Simulation summary

Crystal  Symmetry  Case  Method  Remark  Formation enthalpy [eV/atom]  measured
Zr4IrRhCo2  Amm2, No. 38  -  HSE06 hybrid DFT  doubtful: it includes the strain energy of another functional's geometry  -0.53  -
Cd3Be3Se2Te4  Cm, No. 8  -  MACE-MPA-0 (machine-learned potential)  -  -0.47  -
ZrCuSiP  P4/nmm  -  r2SCAN meta-GGA  -  -0.79  -
InB7P6As2  P3m1, No. 156  -  DFT (PBEsol)  -  -0.26  -
CeNi2In  Fm-3m, No. 225  -  optPBE-vdW  -  -0.34  -
ordered Nb0.5Ta0.5VC2  C2/m, No. 12  -  DFT (PBEsol)  -  -0.56  -
ordered Mo0.5W0.5FeAs2  Pm, No. 6  -  DFT (PBEsol)  -  -0.16  -
Ca2LaPt2PdSn3  Amm2, No. 38  -  vdW-DF-cx  doubtful: it includes the strain energy of another functional's geometry  -0.94  -
HgInGa4Te8  P-42m, No. 111  -  PET-MAD-S 1.6 (machine-learned potential)  -  -0.40  -
ScCsSe2O8  P-3m1, No. 164  -  DFT (PBEsol)  -  -1.59  -
ScB3N4  Amm2, No. 38  Imm2 order  RPA@r2SCAN  -  -0.89  -
La3PtPd8  R-3m, No. 166  -  HSE06 hybrid DFT  -  -0.92  -
TiReCo4  F-43m  -  MACE-MPA-0 (machine-learned potential)  -  -0.09  -
PbAg2SnS4  I222, No. 23  started as I222 (form 1)  r2SCAN meta-GGA  -  -0.39  -
CsNaHgBi  R3m, No. 160  -  DFT (PBEsol)  -  -0.25  -
CaO4  C2/c, No. 15  -  LAK  doubtful: it includes the strain energy of another functional's geometry  -1.13  -
MnAlGe  I4mm, No. 107  -  RPA@PBEsol  doubtful: it includes the strain energy of another functional's geometry  -0.20  -
CaRuCuSi2  I-4m2, No. 119  -  HSE06 hybrid DFT  doubtful: it includes the strain energy of another functional's geometry  -0.52  -
ordered Cd0.5Hg0.5O  P4/nmm, No. 129  -  DFT-LDA  -  -0.85  -
PuPd3C  Pm-3m  -  PET-OMat-S (machine-learned potential)  -  -0.05  -
NbSnPtS6  R3  -  r2SCAN meta-GGA  doubtful: it includes the strain energy of another functional's geometry  -0.63  -
BiPO4  Cmcm, No. 63  -  DFT (PBEsol)  -  -1.98  BiPO4 (monoclinic, P21/c): formation enthalpy = -1173 kJ/mol
Ca2GeP2  Cmc21, No. 36  -  DFT (PBEsol)  -  -0.84  -
Cu2NCl  P-6m2, No. 187  -  r2SCAN meta-GGA  doubtful: it includes the strain energy of another functional's geometry  0.39  -